DFT (PBEsol) run on trigonal Nb2C (space group #164), at 6 GPa finished: density of states within about 0.2 eV of the Fermi energy = 0.482 states/eV per atom, average Fermi velocity = 3.064 10⁵ m/s